Simulation summary

| Formula | Symmetry | Theory | Remark | Result |
|---|---|---|---|---|
| Li3HoBi2S6 | C2/m | DFT (r2SCAN) | - | electron band mass 0.51 m0 |
| Ti4NbIr3 | Pmmm | DFT (r2SCAN) | - | electric field gradient V_zz at Nb -7.19 ×10²¹ V/m²; Nb quadrupolar asymmetry parameter η_Q 0.29; unsigned quadrupole coupling constant (QCC) of Nb 55.6 MHz; highest NQR transition frequency for Nb 9.20 MHz |
| cubic VK3Te4 | No. 217 | hybrid DFT (HSE06) | - | calculated smallest direct gap 1.30 eV; calculated SOC-corrected band gap 1.13 eV; calculated direct gap E_g,dir with spin-orbit coupling included 1.13 eV |
| Ra2Ni(OH)6 | P21/c | r²SCAN+U | - | magnetic moment 0.00 Bohr magnetons per atom |
| cubic Rh7Mg4Sb6 | No. 229 | DFT (r2SCAN) | metallic, and in good metals electrons carry most of the heat | bulk modulus divided by modulus of rigidity 1.94; longitudinal sound velocity 5.11 km s⁻¹; shear sound velocity 2.82 km s⁻¹; v_m 3.15 km s⁻¹; Debye temperature 357 K; lower limit of lattice thermal conductivity 0.87 W/m-K |
| tetragonal GaInCoLa2 | No. 123 | DFT (r2SCAN) | - | mean Bader charge on lanthanum atoms 1.20 e; mean Bader charge on cobalt atoms -0.92 e; mean Bader charge on indium atoms -1.11 e; mean Bader charge on gallium atoms -0.37 e |
| hexagonal BiK3 | No. 194 | r²SCAN+rVV10 | - | mean K Bader volume 28.5 Å³; mean Bi Bader volume 88.9 Å³ |
| tetragonal NbK2CsO4 | No. 121 | DFT (r2SCAN) | - | occupation n_5p per Cs atom 5.9; mean energy of the filled cesium 5p states measured from the valence band edge -6.84 eV; occupation n_3p per K atom 6.0; mean energy of the filled potassium 3p states measured from the valence band edge -11.47 eV; occupation n_4d per Nb atom 2.8; mean energy of the filled niobium 4d states measured from the valence band edge -2.07 eV |
| tetragonal ZrLa4As5 | No. 79 | r²SCAN+rVV10 | - | calculated energy band gap 0.00 eV |
| ZrV2Ga4 | I4/mmm | DFT (r2SCAN) | - | mean Zr Bader volume 15.2 Å³; mean V Bader volume 11.9 Å³; mean Ga Bader volume 17.4 Å³ |
| trigonal TiNaRbBr6 | No. 149 | r²SCAN+rVV10 | - | mean Bader charge on rubidium atoms 0.86 e; mean Bader charge on sodium atoms 0.87 e; mean Bader charge on titanium atoms 1.97 e; mean Bader charge on bromine atoms -0.62 e |
| monoclinic Sn4Co2La3 | No. 12 | DFT (r2SCAN) | - | orbital-resolved DOS at E_F for La 5d (eV⁻¹ per La atom) 0.64; orbital-resolved DOS at E_F for La 4f (eV⁻¹ per La atom) 0.069; orbital-resolved DOS at E_F for Co 3d (eV⁻¹ per Co atom) 0.62; orbital-resolved DOS at E_F for Sn 5s (eV⁻¹ per Sn atom) 0.016; orbital-resolved DOS at E_F for Sn 5p (eV⁻¹ per Sn atom) 0.23 |
| tetragonal Mg3Sc4 | No. 139 | DFT (r2SCAN) | - | logarithmic volume derivative of the magnetic moment -0.03; bulk modulus under hydrostatic loading 49.5 GPa |
| monoclinic C14H10Cl2Cu2N4 | No. 14 | r²SCAN+rVV10 | - | unsigned quadrupole coupling constant (QCC) of Cl 11.9 MHz; highest NQR transition frequency for Cl 6.17 MHz |
| Nb2SiTe4 | P-1 | r²SCAN+rVV10 | - | single-crystal elastic constant C44 19.7 GPa; single-crystal elastic constant C55 65.2 GPa; single-crystal elastic constant C66 13.9 GPa; single-crystal elastic constant C14 7.7 GPa; single-crystal elastic constant C15 0.8 GPa; single-crystal elastic constant C16 -2.8 GPa |
| tetragonal PdCa2 | No. 140 | DFT (r2SCAN) | - | unscreened plasma energy of the conduction electrons 3.56 eV; minimum unscreened ħω_p over polarizations 3.21 eV; lowest plasmon excitation energy 9.02 eV; plasmonic quality factor −ε_1/ε_2 at 633 nm 1.7; solar absorptance α_s (opaque) 32 %; light transmittance τ_v of a 10 nm layer 59 % |